Simulation summary

| formula | symmetry | system | functional | specific surface energy [J/m2] |
|---|---|---|---|---|
| mitrofanovite Pt$_3$Te$_4$ (11$\bar{2}$0) surface | #166 | film thickness 6.0 Å | PET-MAD-S 1.6 (machine-learned potential) | 0.94 |
| Ca3N2 | P-3m1 | (11-20) surface, 9.6 Å film | HSE06 | 1.03 |